First-principles data

Q: What does r²SCAN + Landauer transport give for the Mo/Mo2O5/Mo via interface, bcc (110) on both sides, with ≈7 Å of melt-quenched Mo2O5 (mean of 3 small samples, listed from the bottom up, close-packed rows parallel) (remark: this method missed its lab check on sharp joins of pure metals; a learned potential made the glass; the film has reacted with the leads)?
A: The RA is 7.08 fΩ m².